Simulation summary

Calculations on the initially clean wurtzite ZnO(10-10) surface after adsorption of 8.9 HBr molecules per nm² (simulation cell with a 1.34 nm² cross-section parallel to the surface) with r2SCAN+rVV10 (remark: a rebuilt layer, which a real surface needn't reach) yield a pre-modification mean Bader charge of surface O that becomes bonded to 1 added H of -1.25 e, a mean Bader charge of surface O bonded to 1 added H, after modification of -1.27 e, an avg. O-Zn back bond length, surface before modification, intact bonds, surface O with 1 added H of 1.921 angstrom and an average backbond length to Zn after the modification for surface O bound to 1 of the added H (intact backbonds only) of 1.986 angstrom.
With r2SCAN ΔSCF on r2SCAN+rVV10 geometries, we obtain for an N atom (bonded to 2 C and Zr; one of 2 alike) of intact adsorbed ZrCp(NMe2)3 on Ru(0001)-(2×2) with 0.25 ML of O in hcp sites (surface coverage 0.99 nm⁻²) (remark: its lab check passed, but had no case like this; the hole is probably overscreened in this small cell) a binding energy of the N 1s photoemission line (zero at the Fermi level, calibrated using one measured line) of 397.63 eV.
Calculations on a lone rhodium adatom at a B step on Rh(111) whose edge has germanium in every second site with r2SCAN+rVV10 (remark: this method missed its lab check on barriers; the adatom is metastable, as it's lower once it enters or rearranges the surface; the slab's magnetism may be an artefact; the added element's arrangement is assumed) yield a terrace hopping barrier, upper terrace of 0.192 eV, a barrier to adatom hopping along the ascending step edge, on the lower terrace side of 0.735 eV, an E_a for step descent by hopping (initial state at the upper step edge) of 0.537 eV, a saddle-point energy for hopping down the step relative to the terrace-diffusion saddle point of 0.246 eV, an activation energy for step descent via the exchange mechanism, starting at the upper edge of 0.051 eV and an Ehrlich–Schwoebel barrier for exchange (step-descent saddle energy minus terrace saddle energy) of -0.240 eV.
With PBEsol on r2SCAN geometries, we obtain for interstitial O (1.9 Å into the amorphous ZrO2 from the electrode's outer plane; nearest its centre are O at 0.0 Å, Ti at 2.0 Å and Ti at 2.0 Å) in a stack of TiN(001)/a-ZrO2/TiN(001) stack with 5.2 extra O atoms per nm² (remark: atoms' shifts narrowly missed their lab check; one small model of the interface; includes a wider rearrangement of the stack) a defect-induced initial-state O 1s CLS of a single atom at 2.6 Å from the centre of the defect of -0.12 eV, a defect-induced initial-state Zr 3d CLS of a single atom at 2.7 Å from the centre of the defect of 0.28 eV, a defect-induced initial-state N 1s CLS of a single atom at 2.7 Å from the centre of the defect of -0.24 eV, a defect-induced initial-state O 1s CLS of a single atom at 2.8 Å from the centre of the defect of -0.06 eV, a defect-induced initial-state Zr 3d CLS of a single atom at 3.2 Å from the centre of the defect of -0.62 eV and a defect-induced initial-state O 1s binding-energy shift for one atom 3.2 Å from the defect center (lower-valued of 2 site types at that distance) of -0.07 eV.
With r2SCAN with HSE06 band edges, we obtain for the point defect In_Nb in ferroelectric lithium niobate (#161) (remark: a further charge may be stable) a minimum stable charge state of -2 e.
Calculations on CCHCHC(a) → CCHCC(a) + H(a) on the Mo(110) facet with harmonic transition-state theory on optB88-vdW//rev-vdW-DF2 (remark: the same calculation in rev-vdW-DF2 missed its lab check on barriers) yield a log10(k_f/s⁻¹) at 200 °C of 3.0, a log10(k_f/s⁻¹) at 300 °C of 4.8, a log10(k_f/s⁻¹) at 400 °C of 6.0 and a log10 k_b (s⁻¹ per site, unit coverages) at 300 °C of 4.1.
With r2SCAN+rVV10, we obtain for Mg adatom on pristine freestanding monolayer h-BN (adsorption site, 72-atom periodic sheet) a HOMO energy referenced to vacuum at the atom-bearing face of -4.76 eV and a lowest unoccupied molecular orbital (LUMO) energy with respect to the vacuum on the atom's side of the sheet of -1.33 eV.
With r2SCAN, we obtain for the point defect Mg_i in bixbyite indium oxide (#206) (at the lowest point of the migration energy curve) (remark: not checked against measurements) a minimum principal component of the elastic dipole tensor, charge state +2, Fermi level at the valence band maximum (positive for expansion) of 6.5 eV, an intermediate principal double-force moment of the defect (elastic dipole, positive = expansive), charge +2, Fermi level at the top of the valence band of 6.5 eV and a most positive principal value of the elastic dipole tensor for charge state +2, Fermi level pinned at the VBM (positive for an expansive defect) of 10.7 eV.
Calculations on electron-impact dissociative attachment of ScH3 gas forming ScH2 and H⁻ with CCSD(T)//ωB97X-D3(BJ) (remark: not checked against measurements) yield a thermochemical reaction threshold ΔE(0 K) of 2.39 eV.
Calculations on one Pb atom on free-standing monolayer 1H-MoS2 with one Mo vacancy with HSE06+rVV10 on r2SCAN+rVV10 geometries (remark: the same calculation in r2SCAN+rVV10 missed its lab check) yield a binding strength at the deepest site, measured from the isolated atom (positive if bound) of 4.56 eV, an E_TS (through-sheet penetration, free atom = 0) of -3.52 eV, a ΔE at the most stable site, relative to an adatom on the defect-free sheet of -3.45 eV and a relative energy of the pass-through transition state (zero: adatom on pristine sheet) of -2.41 eV.
With r2SCAN, we obtain for the (111) intrinsic stacking fault in indium arsenide (#216) (ε_zz = −3% (z ∥ plane normal), enthalpy at the corresponding fixed σ_zz, repeat distance 48 Å) (remark: not checked against measurements) a calculated E_g without the fault of 0.163 eV.
Calculations on the reaction Si-O + HCl → Si-Cl + H-O of one molecule with one Si-O bond in porous organosilicate glass (SiCOH) with two methyl groups to three Si (modelled as Si27C18O45H54) (at one 1.61 Å bond picked as typical, with the attacked Si bonded to 4 O, and the leaving O to 2 Si at an angle of 149° to the bond, at the transition state) with r2SCAN+rVV10 (remark: the glass is a bond-switching model) yield a d(Si–O) between the attacked and leaving atoms of 1.89 angstrom, a Si···Cl separation of the attacked centre and the guest molecule's Cl of 2.43 angstrom, an interatomic distance between the reacting molecule's Cl and the migrating H of 1.86 angstrom and a leaving O–transferred H separation of 1.01 angstrom.
Calculations on SiCl2F adsorbed on the TiSi2 (131) facet terminated by silicon and titanium (C54 structure, a axis shortest, c axis longest) with optB88-vdW//rev-vdW-DF2 (remark: the same calculation in rev-vdW-DF2 missed its lab check; some starts fell apart, so it may be short-lived) yield a formation energy referenced to gas-phase HF, SiH4, HCl and H2 of -4.92 eV.
Calculations on an O atom (bonded to 2 In and 2 Zn; 2.78 Å from the defect) at an O vacancy holding one H (charge +1; as H on metal; the missing O was bonded to 1 In and 3 Zn; nearest metals Zn at 1.9 Å, Zn at 1.9 Å, Zn at 1.9 Å, In at 2.4 Å and Zn at 3.4 Å) in amorphous InGaZnO_x (In/Ga/Zn molar ratio 1/1/4) with r2SCAN (remark: not checked against measurements; a learned potential made the glass; without the cell's charged background, about 0.2 eV higher per unit of positive charge; with the core hole its sign may differ) yield an initial-state O 1s binding energy relative to the average for oxygen in the defect-free film of 0.51 eV and an initial-state O 1s core-level shift (CLS) from the same atom's binding energy in the pristine structure of 0.47 eV.
With r2SCAN+rVV10, we obtain for the reaction Si-C + HF → Si-F + H-C of one molecule with one Si-C bond in H-containing amorphous SiBCN (8 at.% H, simulated as Si28B24N54C8H10) (single typical site: bond length 1.9 Å, Si under attack with 3 N and 1 C neighbors, departing C with 2 B and 2 Si neighbors and angles to the bond of 99°, 107° and 119°) (remark: this method missed its lab check on reaction energies; the glass is a bond-switching model; other bonds change too; this glass's gap and easiest reactions may be those of defects; the molecule splits at another bond first) an energy of the product minus that of the free molecule plus the empty glass of -0.23 eV.
Calculations on the gas-phase dissociation SiH(vinyl)⁻ → SiH⁻ + C2H3 with ωB97M-V//ωB97X-D3(BJ) (remark: not checked against measurements) yield a dissociation energy D_0 of 3.42 eV.
Calculations on the reaction Ta((CH3)3CN)(N(CH3)2)* → Ta((CH3)3CN)* + N(CH3)2* on Al-terminated Al3Ta(110) with harmonic transition-state theory on r2SCAN+rVV10//rev-vdW-DF2 (remark: the same calculation in rev-vdW-DF2 missed its lab check on barriers; an earlier saddle may be higher) yield a log10(k_f/s⁻¹) at 200 °C of -0.5, a log10(k_f/s⁻¹) at 300 °C of 1.8, a log10(k_f/s⁻¹) at 400 °C of 3.4 and a log10 k_b (s⁻¹ per site, unit coverages) at 300 °C of 9.2.
With PBEsol on r2SCAN geometries, we obtain for Y_i in amorphous W2N (initially placed in the largest voids and relaxed, averaged over sites) (remark: the same calculation in r2SCAN missed its lab check; a learned potential made the glass; a lower path may be missing; the glass settled further at some sites; single hops understate the barrier to diffusion) a minimum migration energy for one hop of 2.55 eV and an insertion energy at the transition state of the easiest hop, with respect to bulk Y of 0.70 eV.
Calculations on the gas-phase dissociative electron attachment e⁻ + RuCp(allyl) → Ru(allyl) + Cp⁻ with B2GP-PLYP-D3(BJ)//ωB97X-D3(BJ) (remark: not checked against measurements) yield a thermochemical reaction threshold ΔE(0 K) of 2.82 eV.
With PBEsol on rescaled r2SCAN geometries, we obtain for a freestanding (110) thin film (t = 0.67 nm) of tungsten (#229) (slab of 3 atomic layers, ordered F adlayer (7 atoms/nm²) on the top surface) (remark: this method missed its lab check on elements' work functions) a work function Φ averaged over both faces of 5.11 eV.
With CCSD(T)//PBE0-D3(BJ), we obtain for the gas-phase reaction Sc(NCO)3 → Sc(NCO)2 + NCO (remark: not checked against measurements) a bond dissociation energy at 298 K (as an enthalpy) of 520.9 kJ/mol.
With PBEsol, we obtain for wurtzite AlN in which Zn replaces 6.25% of the cations and 2.08% of the N sites are left vacant for charge compensation (unstressed, disorder represented by a single Al45Zn3N47 quasirandom cell) (remark: not checked against measurements) an a of 3.130 angstrom and a unit-cell dimension along the c axis of 5.003 angstrom.
Calculations on the reaction O-H* + HfCp2Me2 → O-Hf(C5H5)2Me* + CH4 (HfCp2Me2 = bis(cyclopentadienyl)dimethylhafnium) at a full inhibitor layer of trimethoxy(propyl)silane (bound by Si(nPr)(OMe)3 + H* → SiC5H13O2* + CH4O; 2.8 per nm²), less one molecule per cell, on amorphous SiO2 with 4.1×10¹⁴ OH/cm² (in-plane cell area 1.45 nm², pressure of the gas 10 Pa) with transition-state theory on ωB97M-V//r2SCAN+rVV10 (remark: not checked against measurements; one patch of a glass that a learned potential made; the slab has a lower form; with estimated vibrations) yield a log10 of the net rate per site in s⁻¹ at 150 °C, for this reaction in the absence of competing ones of -3.5, a log10 of the net rate per site in s⁻¹ at 250 °C, for this reaction in the absence of competing ones of -3.4 and a log10 of the net rate per site in s⁻¹ at 350 °C, for this reaction in the absence of competing ones of -3.3.
With r2SCAN-D4//ωB97X-D3(BJ), we obtain for the gas-phase dissociative ionization e⁻ + CH3Cl → CH2Cl + H⁺ + 2 e⁻ a thermochemical reaction threshold ΔE(0 K) of 17.58 eV.
With r2SCAN, we obtain for an O atom (bonded to 1 In, 1 Ga and 2 Zn; 2.70 Å from the defect) at an O vacancy holding one H (charge -1; as H on metal; the missing O was bonded to 2 In, 1 Ga and 1 Zn; nearest metals Zn at 1.6 Å, In at 2.0 Å, In at 2.7 Å, Ga at 3.3 Å and Zn at 3.4 Å) in amorphous InGaZnO4 of low density (5.53 g/cm³) (remark: not checked against measurements; a learned potential made the glass; metals trap two of the electrons, and in HSE06 such forms are almost never as stable as charge +1; includes a lasting rearrangement of the glass; without the cell's charged background, about 0.2 eV higher per unit of positive charge; with the core hole its sign may differ) an initial-state O 1s binding energy relative to the average for oxygen in the defect-free film of 0.16 eV and an initial-state O 1s core-level shift (CLS) from the same atom's binding energy in the pristine structure of -0.05 eV.
With r2SCAN, we obtain for V_O–N complex near the a-Al2O3/a-InGaZn4O7 interface (depth in a-Al2O3 = 5.2 Å, relative to interface 1) (remark: one site in one model; not checked against measurements) a N binding energy at fixed charge state q = 0 (free-atom reference, positive = bound) of 6.66 eV.
Calculations on a single Ru adatom at a triangular-microfacet step edge (B step) on the (111) face of Ir with transition-state theory on PBEsol with r2SCAN+rVV10's prefactor (remark: the same calculation in r2SCAN+rVV10 missed its lab check on barriers; functionals disagree on its spin) yield a single-path rate of terrace migration by hopping at 25 °C of 1.2e+06 s⁻¹, a single-path rate of terrace migration by hopping at 100 °C of 2.3e+07 s⁻¹, a single-path rate of terrace migration by hopping at 250 °C of 6.1e+08 s⁻¹ and a single-path rate of terrace migration by hopping at 400 °C of 3.8e+09 s⁻¹.
With scalar-relativistic LDA, we obtain for an isolated pair of neutral Cr and Re atoms (lowest electronic state found, relative to the separate atoms) (remark: not checked against measurements; lacks spin-orbit coupling, which matters here) a two-body interaction energy at 1 Å separation of 120.2 eV, a two-body interaction energy at 1.1 Å separation of 67.90 eV, a two-body interaction energy at 1.2 Å separation of 36.79 eV, a two-body interaction energy at 1.3 Å separation of 18.18 eV, a two-body interaction energy at 1.4 Å separation of 7.369 eV and a two-body interaction energy at 1.5 Å separation of 1.330 eV.
With RPBE//r2SCAN+rVV10, we obtain for the etch step CF4(g) → CF3 (on 1 Cu) + F (on 3 Cu) (CF4 breaking its C-F bond) on bare Cu(111) surface (simulation cell with a 0.88 nm² cross-section parallel to the surface) (remark: not checked against measurements) an activation barrier relative to the adsorbed state of 2.01 eV, an energy of the transition state relative to the isolated reactants of 2.14 eV, a reverse activation barrier, E_a,rev of 1.12 eV and an overall barrier height, max(E_j − E_i) for state j after state i of 2.14 eV.
With r2SCAN-D4//ωB97X-D3(BJ), we obtain for gaseous ZnCl2(AsH3) (name: (arsine)dichlorozinc) (remark: not checked against measurements; DFT may falsely share the charge between the ion's pieces) an IP_ad (cation is a complex of weakly interacting fragments) of 9.36 eV.
Calculations on the reaction N-H* + MoCl5 → N-MoCl4* + HCl at a full inhibitor layer of 1,2-ethanedithiol (bound by ethanedithiol + NH2* → C2H5S2* + NH3; 3.4 per nm²) on amorphous Si3N4 with 4.3×10¹⁴ cm⁻² NH2 and 4.3×10¹⁴ cm⁻² NH (in-plane cell area 1.16 nm², pressure of the gas 10 Pa) with transition-state theory on optB88-vdW//r2SCAN+rVV10 (remark: not checked against measurements; its edge-sharing tetrahedra may be unusually reactive; one patch of a glass that a learned potential made; the reference layer relaxed to a lower form; the slab has a lower form; with estimated vibrations) yield a base-10 logarithm of the unimolecular rate constant from the adsorbed state in s⁻¹ at 400 °C of -5.0.
With HSE06, we obtain for (In, Ta)-codoped t-ZrO2 (P42/nmc) with dopants on 12.5% and 12.5% of cation sites, respectively (unstressed, disorder represented by a single Zr24In4Ta4O64 quasirandom cell) (remark: not checked against measurements; the tetragonal cell is distorted, and is tetragonal only on average) a calculated band-gap energy (counting any defect levels) of 5.57 eV.